Simulation summary

Li6Pb4TaNbN8 in C2 by DFT-HSE06 -> theoretical direct gap Eg,dir 2.513 eV, median optical transition energy 5.384 eV